DFT results

Calculations on P replacing As (P_As) in vanadium palladium arsenide VPd5As [P4/mmm] (1/4 substitution) with HSE06 (remark: doubtful: the cells may be in different spin or electronic states, so their differences needn't come from the stated change) yield a mean density of states in a window of roughly ±0.4 eV centred on EF of 0.272 states/eV per atom, an electron spin polarization in an energy window around EF of 40.04 %, a cell spin magnetic moment of 8.841 μ_B and a maximum local spin moment of 2.196 μ_B.

With r2SCAN+D3(BJ), we obtain for Ga16TaTe15 [P3m1] a mean density of states in a window of roughly ±0.4 eV centred on EF of 0.148 states/eV per atom.